Simulation summary

Sr2AuZn4Si3 in P-4m2, tetragonal / r2SCAN / states at the Fermi level per eV per atom of its element (Sr 4d) 0.33 / states at the Fermi level per eV per atom of its element (Au 5d) 0.070 / states at the Fermi level per eV per atom of its element (Zn 3d) 0.013 / states at the Fermi level per eV per atom of its element (Si 3p) 0.35
ScRhP in Pnma / r2SCAN / states at the Fermi level per eV per atom of its element (Sc 3d) 0.65 / states at the Fermi level per eV per atom of its element (Rh 4d) 0.79 / states at the Fermi level per eV per atom of its element (P 3p) 0.36
Sc3RhGa2AlGe2 in Amm2 / r2SCAN / states at the Fermi level per eV per atom of its element (Ge 4p) 0.066
Ba2AuIn4Ge3 in P-4m2, tetragonal / r2SCAN / states at the Fermi level per eV per atom of its element (Ba 5d) 0.35 / states at the Fermi level per eV per atom of its element (Au 5d) 0.053 / states at the Fermi level per eV per atom of its element (In 5s) 0.11 / states at the Fermi level per eV per atom of its element (In 5p) 0.24 / states at the Fermi level per eV per atom of its element (Ge 4s) 0.078 / states at the Fermi level per eV per atom of its element (Ge 4p) 0.22